Calculated properties

silver aluminum ditelluride (space group P-3m1), -1.5% biaxial strain in the (0001) plane by PBEsol -> frequency of the lowest Γ-point optical mode (negative values denote imaginary frequencies) 53.42 1/cm